| crystal | symmetry | system | observed | method | remark | result |
|---|---|---|---|---|---|---|
| ZrRuOsAl | F4̄3m | constrained to the ZrRuFeAl lattice | - | TM | - | density of states within about 0.2 eV of the Fermi level 0.780 states/eV per atom; mean Fermi velocity 3.955 10⁵ m/s |
| Sr3Mg4La | P4/mmm | - | - | HSE06 | doubtful: it includes the strain energy of another functional's geometry | formation energy -0.08 eV/atom |
| HfIr | P4/mmm | - | - | HSE12s | - | volume 16.9 Å³/atom |
| CuNi | Pmma | - | Cu0.5Ni0.5 (alloy, Fm-3m): Young's modulus 200 GPa (film, homogeneous annealed foil, (111) texture, in-plane, microtensile test) | HSE06 | doubtful: a missing or small moment may come from starting with too little spin, or none | density of states within about 0.2 eV of the Fermi level 0.445 states/eV per atom; mean Fermi velocity 5.355 10⁵ m/s; shear modulus (Hill average) 62.08 GPa; Young's modulus (Hill average) 165.6 GPa |
| Bi₆S₂Te₇ | C2/m | (100) biaxial strain, ε = -4.5% | - | r2SCAN+D3(BJ) | - | energy relative to the unstrained cell 16.84 meV/atom; mean in-plane stress, positive in tension -1.080 GPa |
| Mo₃TaSe₈ | P3̄m1 | - | - | r2SCAN+rVV10 | - | formation energy -0.58 eV/atom |
| CaTeSe₂ | P4mm | - | - | LDA | doubtful: the k-mesh, or the interpolation on it, may be too coarse | density of states within about 0.2 eV of the Fermi level 0.032 states/eV per atom |
| HfSn₂S₅Se | Cm | at p = 1.5 GPa | - | LDA | - | hole mass (harmonic mean over directions) 0.534 m_e |